DFT results

LuVO3 (Pnma) / r2SCAN+U / degree of spin polarisation of a current flowing in the best direction 0.0 % / largest altermagnetic band splitting 0.00 eV / average AM spin splitting 0.000 eV / stabilization energy of the best altermagnetic state over the best non-altermagnetic state -6.3 meV per magnetic atom